Hf(OiPr)4 adsorbed on amorphous Al2O3 with 7.2 OH per nm² (intact molecule, surface coverage 0.45 nm^-2) was studied in r²SCAN+rVV10 (remark: one small patch, and a learned potential made the glass; the surface is metastable, as it has a lower form), where its sum of the net atomic Bader charges over the adsorbate equals -0.08 e and its ΔE_vac on adsorption equals -0.22 eV.

Within optB88-vdW//rev-vdW-DF2, an adlayer of Cp on Si-terminated IrSi(011) (axes b < a < c) (supercell area of 1.57 nm²) (remark: not checked against measurements) is found to have an average formation energy per adsorbed species at 0.6 per square nanometre, relative to CH4 and H2 in the gas phase of 4.94 eV, an average formation energy per adsorbed species at 1.3 per square nanometre, relative to CH4 and H2 in the gas phase of 4.90 eV, an average formation energy per adsorbed species at 1.9 per square nanometre, relative to CH4 and H2 in the gas phase of 4.87 eV, an average formation energy per adsorbed species at 2.5 per square nanometre, relative to CH4 and H2 in the gas phase of 4.83 eV, an average formation energy per adsorbed species at 3.2 per square nanometre, relative to CH4 and H2 in the gas phase of 5.00 eV and an average formation energy per adsorbed species at 3.8 per square nanometre, relative to CH4 and H2 in the gas phase of 5.12 eV.

Within PBEsol on HSE06 geometries, C on O's site in alpha-quartz SiO2 (P3221) (charge 0, spin 1, about C1 symmetry) is found to have a net spin magnetization summed over all C sites of 1.64 electrons, a net spin magnetization summed over all O sites of 0.26 electrons and a net spin magnetization summed over all Si sites of 0.11 electrons.

an O vacancy with added SH near the a-Al2O3/a-InGaZnO4 interface (within non-crystalline InGaZnO4, 0.2 Å from interface no. 1) was studied in HSE (remark: one site in one model; the passivant doesn't stay bonded at the defect), where its net spin magnetic moment in charge state +4 equals 1 Bohr magnetons and its largest local magnetic moment by Hirshfeld analysis, on S, charge state +4 equals 0.48 Bohr magnetons.

Within HISS, an O vacancy near the interface of amorphous Al2O3 on amorphous In3GaZn2O8 (2.3 Å into the amorphous In3GaZn2O8 from interface 1, at a site bonded to 2 Ga + 1 Zn, Fermi level at the VBM of amorphous In3GaZn2O8, against O2 molecules) (remark: one site in one model; not checked against measurements) is found to have an E^f (q = 0) of 4.15 eV.

the Mo monomer on a monolayer of Co strained pseudomorphically to Rh(111) was studied in transition-state theory on RPBE with PBEsol's prefactor (remark: not checked against measurements; the adatom is metastable, as it's lower once it enters or rearranges the surface; it's partly embedded in the top layer; the added element's arrangement is assumed; the prefactor is assumed, and may be tenfold off), where its rate per path of the adatom exchange mechanism with a surface-layer atom at 25 °C equals 14000 s⁻¹, its rate per path of the adatom exchange mechanism with a surface-layer atom at 100 °C equals 670000 s⁻¹, its rate per path of the adatom exchange mechanism with a surface-layer atom at 250 °C equals 5.6e+07 s⁻¹ and its rate per path of the adatom exchange mechanism with a surface-layer atom at 400 °C equals 6.5e+08 s⁻¹.

the gas-phase dissociation AuMe(N2) → AuMe + N2 was studied in PBE0-D3(BJ)//ωB97X-D3(BJ) (remark: not checked against measurements), where its BDE at 0 K equals 0.67 eV.

Within HSE06 ΔSCF on r²SCAN+rVV10 geometries, a C atom (bonded to O and 2 C, and to O of the surface) of intact adsorbed hexafluoroacetylacetone (enol) on pristine am-InGaZnO4 surface (adsorbed at an areal density of 0.86/nm²) (remark: not checked against measurements; one small patch, and a learned potential made the glass; at best metastable, as a reacted form is lower; a bond of the surface opens) is found to have a C 1s ΔBE (ref. C in gas-phase hfacH, bonded to O and 2 C, bonds to non-H atoms 1.31, 1.36 and 1.52 Å) of 0.36 eV.